Computed values

EAM (force field) predicts that Ni2Cu5 (C2/m, No. 12) (biaxially strained by +3.6% in the (001) plane) has an average volume per atom of 12 Å³ per atom.
SevenNet-l3i5 (machine-learned potential) gives SrCaRu2O6 (I-42m, No. 121) an average volume per atom of 12 Å³ per atom.